Computed values

According to r2SCAN+rVV10, the reaction Ru(acac)2(CO)2 → Ru(acac)2(CO)* + CO (Ru(acac)2(CO)2 = bis(acetylacetonato)dicarbonylruthenium) at a full inhibitor layer of (dimethylamino)trimethylsilane (bound by SiMe3(NMe2) + H* → SiC3H9* + C2H7N; 2.8 per nm²), less one molecule per cell, on amorphous SiO₂ surface bearing 4.1 OH groups per nm² (1.45 nm² supercell) (remark: an unconfirmed saddle; one patch of a glass that a learned potential made; the slab has a lower form) has a Bader charge on the reacting O atom in the transition state of -1.47 e, a Bader charge on the reacting Ru atom in the transition state of 1.41 e and a Bader charge on the reacting C atom in the transition state of 1.18 e.
According to r2SCAN+rVV10, the reaction Mo(cht)(CO)3 → Mo(cht)(CO)2* + CO (Mo(cht)(CO)3 = tricarbonyl(cycloheptatriene)molybdenum) at a full inhibitor layer of acetylacetone (enol) (bound by Hacac + OH* → C5H7O2* + H2O; 3.6 per nm²) on amorphous Al₂O₃ surface bearing 7.2 OH groups per nm² (1.11 nm² supercell) (remark: a surface atom is drawn up, over an unknown barrier; an unconfirmed saddle; one patch of a glass that a learned potential made; the slab has a lower form) has a Bader charge on the reacting O atom in the transition state of -1.40 e, a Bader charge on the reacting Mo atom in the transition state of 1.41 e and a Bader charge on the reacting C atom in the transition state of 1.10 e.